Simulation summary

At the WC level, Ga16Cd2Ag18Ca9 (No. 107) (two dopants in close proximity) (remark: doubtful: it includes the strain energy of another functional's geometry) shows an interaction energy of the pair (negative for attraction) of -0.050 eV. According to hybrid DFT (HSE06), Cu7GaPt8 (No. 12) (middle one of the dopant pairs) (remark: doubtful: it includes the strain energy of another functional's geometry) has an interaction energy of the pair (negative for attraction) of -0.032 eV. At the hybrid DFT (HSE06) level, Hf14SrSi9 (No. 1) (far configuration) (remark: doubtful: it includes the strain energy of another functional's geometry) shows an interaction energy of the pair (negative for attraction) of 0.986 eV. According to HISS, Pt16Sn2W9 (No. 71) (two dopants in close proximity) (remark: doubtful: it includes the strain energy of another functional's geometry) has an interaction energy of the pair (negative for attraction) of -0.228 eV. At the DFT-PBEsol level, W15Pd (No. 65) (middle one of the dopant pairs) (remark: doubtful) shows an interaction energy of the pair (negative for attraction) of -0.109 eV. At the DFT (r2SCAN) level, Ir4PdTi11 (No. 9) (far configuration) (remark: doubtful: the cell, or its vacuum, may be too small for this result) shows an interaction energy of the pair (negative for attraction) of 0.206 eV. At the DFT (LDA) level, CdHf5Si4 (No. 1) (two dopants in close proximity) (remark: doubtful: it includes the strain energy of another functional's geometry) shows an interaction energy of the pair (negative for attraction) of 1.595 eV. At the hybrid DFT (HSE06) level, TaZr5Hf2ON7 (No. 1) (two dopants in close proximity) (remark: doubtful: it includes the strain energy of another functional's geometry) shows an interaction energy of the pair (negative for attraction) of 0.339 eV.